Computed values

Mo(C6H6)(CO)* → Mo(CO)* + C6H6* on Mo(110) was studied in RPBE//rev-vdW-DF2 (remark: close to its periodic image, so may depend on the cell's size), where its reaction barrier measured from the adsorbed reactant equals 0.66 eV.

the reaction SiH2Br2* → SiHBr2* + H* on Si-terminated tetragonal WSi2(112) was studied in r2SCAN+rVV10//rev-vdW-DF2 (remark: the same calculation in rev-vdW-DF2 missed its lab check), where its reaction barrier measured from the adsorbed reactant equals 0.49 eV and its saddle-point energy with respect to the gaseous reactant equals 0.01 eV.

Within RPBE//rev-vdW-DF2, the reaction Ta(HBr)N* → TaN* + HBr* on N-terminated ε-TaN(10-11) (remark: further bonds break past the saddle) is found to have a reaction barrier measured from the adsorbed reactant of 0.99 eV.

Within RPBE//rev-vdW-DF2, the surface reaction CH3CCH3* → CH3CCH2* + H* on the Al-terminated γ-TiAl(110) surface is found to have a reaction barrier measured from the adsorbed reactant of 1.29 eV.

the reaction Ru(Me-amd)(CO)2* → Ru(Me-amd)(CO)* + CO* on Al-terminated RuAl(100) (Me-amd: N,N'-dimethylacetamidinate) was studied in rev-vdW-DF2 (remark: this method missed its lab check; the saddle has no imaginary mode on a rigid slab; the barrier may be too low, as DFT didn't follow the whole path), where its reaction barrier measured from the adsorbed reactant equals 1.51 eV.

the surface reaction Ir(CH2CHCH2)_ads → Ir(CH2CCH2)_ads + H_ads on single-crystal Ir(111) was studied in r2SCAN+rVV10//rev-vdW-DF2 (remark: the same calculation in rev-vdW-DF2 missed its lab check), where its reaction barrier measured from the adsorbed reactant equals 0.95 eV.

Within RPBE//rev-vdW-DF2, decomposition of adsorbed Rh(CH2CHCH2)3 to adsorbed Rh(CH2CHCH2)2 and adsorbed CH2CHCH2 on Rh(111) with 5.1 preadsorbed O atoms per nm² (A = 1.57 nm²) (remark: only an estimate, as no saddle converged; the reactant is unbound in this method, so this means little) is found to have a reaction barrier measured from the adsorbed reactant of 0.71 eV.

Within RPBE//rev-vdW-DF2, the reaction Ti(cyclo[CCHCHCHCH])* → Ti* + cyclo[CCHCHCHCH]* on Si-terminated C54-TiSi2(111) is found to have a reaction barrier measured from the adsorbed reactant of 1.99 eV.

Within r2SCAN+rVV10//rev-vdW-DF2, the surface reaction CH3C(CH)OH_ads → CH2C(CH)OH_ads + H_ads on single-crystal Cu(111) (remark: the same calculation in rev-vdW-DF2 missed its lab check) is found to have a reaction barrier measured from the adsorbed reactant of 1.25 eV.

the reaction SiHCl* → SiCl* + H* on Si-terminated Mo3Si(110) was studied in rev-vdW-DF2 (remark: this method missed its lab check; the top lies below the separated reactants or products), where its reaction barrier measured from the adsorbed reactant equals 0.17 eV.

Within optB88-vdW//rev-vdW-DF2, the reaction CH3CO* → CH2CO* + H* on W(110) (remark: the same calculation in rev-vdW-DF2 missed its lab check) is found to have a reaction barrier measured from the adsorbed reactant of 0.46 eV.

Within RPBE//rev-vdW-DF2, the surface reaction CH3C(CH)CC(CH2)CH3_ads → CH3C(CH)CC(CH)CH3_ads + H_ads on single-crystal Ru(10-11) is found to have a reaction barrier measured from the adsorbed reactant of 0.50 eV.

cleavage of hydrogen from surface-bound CH3NH2, with CH2NH2 and H both staying adsorbed, on Al3Ta(110) terminated by aluminum was studied in optB88-vdW//rev-vdW-DF2 (remark: the same calculation in rev-vdW-DF2 missed its lab check), where its reaction barrier measured from the adsorbed reactant equals 1.67 eV and its saddle-point energy with respect to the gaseous reactant equals 0.57 eV.

Within rev-vdW-DF2, SiBr2* dissociation to SiBr* + Br* over the hexagonal MoSi2(10-11) surface with Si termination (remark: this method missed its lab check) is found to have a reaction barrier measured from the adsorbed reactant of 0.12 eV and a saddle-point energy with respect to the gaseous reactant of -2.33 eV.

Within optB88-vdW//rev-vdW-DF2, the reaction Al(MeCp)(CH3)2* → Al(CH3)2* + (MeCp)* on Al/Sc-terminated Al3Sc(111) (remark: the same calculation in rev-vdW-DF2 missed its lab check) is found to have a reaction barrier measured from the adsorbed reactant of 0.08 eV and a saddle-point energy with respect to the gaseous reactant of -1.52 eV.

Within optB88-vdW//rev-vdW-DF2, the elementary step COH* → CO* + H* on the Ni-terminated (100) surface of δ-Ni2Si (axes b < a < c) (remark: the same calculation in rev-vdW-DF2 missed its lab check) is found to have a reaction barrier measured from the adsorbed reactant of 0.53 eV.

Within rev-vdW-DF2, the reaction CH3CCH* → CH3C* + CH* on Al/Ni-terminated NiAl(110) (remark: this method missed its lab check) is found to have a reaction barrier measured from the adsorbed reactant of 1.58 eV and a saddle-point energy with respect to the gaseous reactant of -0.43 eV.

Within r2SCAN+rVV10//rev-vdW-DF2, the reaction Ru(dmbd)* → Ru* + dmbd* on Ru/Si-terminated CsCl-type RuSi(110) (dmbd: 2,3-dimethylbutadiene) (remark: the same calculation in rev-vdW-DF2 missed its lab check; the barrier may be too low, as DFT didn't follow the whole path; DFT didn't follow the whole path; the saddle is mainly another motion than the bond's breaking) is found to have a reaction barrier measured from the adsorbed reactant of 1.96 eV.

Within RPBE//rev-vdW-DF2, the transfer of one hydrogen atom from adsorbed CH3CHCH2 to the Mo/N-terminated β-Mo2N(001) surface to leave adsorbed CH3CHCH is found to have a reaction barrier measured from the adsorbed reactant of 0.52 eV and a saddle-point energy with respect to the gaseous reactant of 0.33 eV.

the reaction Al(dmap)(CH3)2* → Al(CH3)2* + dmap* on Al-terminated θ-CuAl2(001) (dmap: 1-dimethylamino-2-propoxide) was studied in r2SCAN+rVV10//rev-vdW-DF2 (remark: the same calculation in rev-vdW-DF2 missed its lab check), where its reaction barrier measured from the adsorbed reactant equals 0.81 eV and its saddle-point energy with respect to the gaseous reactant equals -0.98 eV.

the surface reaction SiHCl3_ads → SiHCl2_ads + Cl_ads on single-crystal Co(0001) was studied in rev-vdW-DF2 (remark: this method missed its lab check; it probably has a faster way to split; the saddle is mainly another motion than the bond's breaking; a reactant or product has no intact minimum; further bonds break past the saddle), where its reaction barrier measured from the adsorbed reactant equals 0.38 eV and its saddle-point energy with respect to the gaseous reactant equals -0.03 eV.

Within optB88-vdW//rev-vdW-DF2, *CH2CN → *CH2 + *CN on the Si-terminated (10-12) facet of TaSi2 (remark: the same calculation in rev-vdW-DF2 missed its lab check; the surface itself rearranges) is found to have a reaction barrier measured from the adsorbed reactant of 0.39 eV.

Within r2SCAN+rVV10//rev-vdW-DF2, AlH–N(CH3)2 bond cleavage in adsorbed AlH(N(CH3)2), leaving AlH* and N(CH3)2*, on the Al/Rh-terminated (110) surface of RhAl (remark: the same calculation in rev-vdW-DF2 missed its lab check) is found to have a reaction barrier measured from the adsorbed reactant of 1.03 eV.

the reaction SiI3CH3* → SiI2CH3* + I* on Si-terminated ZrSi2(021) (axes c < a < b) was studied in optB88-vdW//rev-vdW-DF2 (remark: the same calculation in rev-vdW-DF2 missed its lab check), where its reaction barrier measured from the adsorbed reactant equals 0.12 eV and its saddle-point energy with respect to the gaseous reactant equals -0.75 eV.